Calculations on the reaction GaHCl₂(g) + e⁻ → GaCl₂(g) + H⁻(g) with ωB97M-V//ωB97X-D3(BJ) (remark: not checked against measurements) yield a thermochemical threshold E_th(0 K) of 2.51 eV.
Calculations on the gas-phase ion-pair formation e⁻ + Mo(NtBu)(NH2) → Mo(NtBu)⁺ + NH2⁻ + e⁻ with r2SCAN-D4//ωB97X-D3(BJ) (remark: not checked against measurements) yield a thermochemical threshold E_th(0 K) of 9.28 eV.
With PBE0-D3(BJ)//ωB97X-D3(BJ), we obtain for gas-phase CH₂⁺ formation via e⁻ + CF₃CH₂ → CF₃ + CH₂⁺ + 2e⁻ (parent molecule: 2,2,2-trifluoroethyl radical) (remark: not checked against measurements) a thermochemical threshold E_th(0 K) of 14.97 eV.
Calculations on the gas-phase dissociative ionization e⁻ + Ga(SiMe3)Cl2 → GaCl2 + SiMe3⁺ + 2 e⁻ with B2GP-PLYP-D3(BJ)//ωB97X-D3(BJ) (remark: not checked against measurements) yield a thermochemical threshold E_th(0 K) of 9.34 eV.
With PBE0-D3(BJ)//ωB97X-D3(BJ), we obtain for the gas-phase dissociative ionization e⁻ + Rh(hfac)(cod) → Rh(cod) + hfac⁺ (rearranged) + 2 e⁻ (cod: 1,5-cyclooctadiene, hfac: hexafluoroacetylacetonato) (remark: not checked against measurements) a thermochemical threshold E_th(0 K) of 14.70 eV.
Calculations on electron attachment to an isolated NSi₂H₆ molecule with dissociation into neutral SiH₃N and the SiH₃⁻ anion (parent molecule: disilylaminyl radical) with B2GP-PLYP-D3(BJ)//ωB97X-D3(BJ) (remark: not checked against measurements) yield a thermochemical threshold E_th(0 K) of 2.79 eV.
With r2SCAN-D4//ωB97X-D3(BJ), we obtain for the gas-phase dissociative ionization e⁻ + Rh(acac)(C2H4)2 → Rh(C2H4)2⁺ + acac + 2 e⁻ (acac: acetylacetonato) (remark: not checked against measurements; a ground state's spin is unsure) a thermochemical threshold E_th(0 K) of 10.69 eV.
Calculations on the gas-phase dissociative ionization e⁻ + MoO2HCl → Mo(O)HCl⁺ (rearranged) + O + 2 e⁻ with CCSD(T)//ωB97X-D3(BJ) (remark: not checked against measurements; a large triples correction) yield a thermochemical threshold E_th(0 K) of 15.08 eV.
Calculations on the gas-phase ion-pair formation e⁻ + TiCl3(OtBu) → TiCl3⁻ + OtBu⁺ (rearranged) + e⁻ with ωB97M-V//ωB97X-D3(BJ) (remark: not checked against measurements) yield a thermochemical threshold E_th(0 K) of 7.68 eV.
Calculations on the ionizing collision of an electron with a free YI₂ molecule producing YI + I⁺ + 2e with B2GP-PLYP-D3(BJ)//ωB97X-D3(BJ) (remark: not checked against measurements; includes a large, rough spin-orbit shift) yield a thermochemical threshold E_th(0 K) of 13.98 eV.
With r2SCAN-D4//ωB97X-D3(BJ), we obtain for dissociative electron attachment to gas-phase SnCl₃Br yielding SnCl₃⁻ + Br (remark: not checked against measurements) a thermochemical threshold E_th(0 K) of -1.01 eV.
With B2GP-PLYP-D3(BJ)//ωB97X-D3(BJ), we obtain for the electron-induced dipolar dissociation of gaseous InF₂(OH) into InF₂⁺ and OH⁻ (remark: not checked against measurements) a thermochemical threshold E_th(0 K) of 10.69 eV.
Calculations on the reaction OsOF₄(g) + e⁻ → OsOF₃⁺(g) + F(g) + 2e⁻ with ωB97M-V//ωB97X-D3(BJ) (remark: not checked against measurements) yield a thermochemical threshold E_th(0 K) of 14.32 eV.
Calculations on neutral loss of NH₂ on electron ionization of gaseous RuCl₂(NH₂) (products: RuCl₂⁺ + NH₂ + 2 e⁻) with r2SCAN-D4//ωB97X-D3(BJ) (remark: not checked against measurements) yield a thermochemical threshold E_th(0 K) of 11.71 eV.
With B2GP-PLYP-D3(BJ)//ωB97X-D3(BJ), we obtain for the process e⁻ + Re(OH)₂ → Re(OH)⁻ + OH (DEA, gas phase) (remark: not checked against measurements; includes a large, rough spin-orbit shift; a ground state's spin is unsure) a thermochemical threshold E_th(0 K) of 3.91 eV.
With ωB97M-V//ωB97X-D3(BJ), we obtain for the gas-phase ion-pair formation e⁻ + HfH(NMe2)3 → Hf(NMe2)3⁺ + H⁻ + e⁻ (remark: not checked against measurements) a thermochemical threshold E_th(0 K) of 8.10 eV.
With CCSD(T)//ωB97X-D3(BJ), we obtain for electron attachment to an isolated TaO(OH)₃ molecule with dissociation into neutral TaO(OH)₂ and the OH⁻ anion (remark: not checked against measurements) a thermochemical threshold E_th(0 K) of 3.71 eV.
Calculations on the reaction WF₂Cl(g) + e⁻ → WFCl(g) + F⁻(g) with ωB97M-V//ωB97X-D3(BJ) (remark: not checked against measurements; a ground state's spin is unsure) yield a thermochemical threshold E_th(0 K) of 2.03 eV.
Calculations on the gas-phase dissociative ionization e⁻ + SiMe(OEt) → Si(OEt) + CH3⁺ + 2 e⁻ with ωB97M-V//ωB97X-D3(BJ) (remark: not checked against measurements) yield a thermochemical threshold E_th(0 K) of 12.95 eV.
With CCSD(T)//ωB97X-D3(BJ), we obtain for gas-phase H₂O⁺ formation via e⁻ + GaCl(OH₂) → GaCl + H₂O⁺ + 2e⁻ (remark: not checked against measurements) a thermochemical threshold E_th(0 K) of 12.81 eV.
Calculations on the I⁺ + B + 2e⁻ channel in the electron ionization of gas-phase BI with B2GP-PLYP-D3(BJ)//ωB97X-D3(BJ) (remark: not checked against measurements) yield a thermochemical threshold E_th(0 K) of 13.58 eV.
Calculations on the gas-phase dissociative electron attachment e⁻ + TaCl4(acac) → TaCl3(acac) + Cl⁻ (acac: acetylacetonato) with B2GP-PLYP-D3(BJ)//ωB97X-D3(BJ) (remark: not checked against measurements) yield a thermochemical threshold E_th(0 K) of 0.30 eV.
With CCSD(T)//ωB97X-D3(BJ), we obtain for the gas-phase dissociative ionization e⁻ + MgCpH → MgCp⁺ + H + 2 e⁻ (remark: not checked against measurements) a thermochemical threshold E_th(0 K) of 9.59 eV.
Calculations on the gas-phase dissociative ionization e⁻ + SbH2(vinyl) → SbH(vinyl) + H⁺ + 2 e⁻ with B2GP-PLYP-D3(BJ)//ωB97X-D3(BJ) (remark: not checked against measurements) yield a thermochemical threshold E_th(0 K) of 16.23 eV.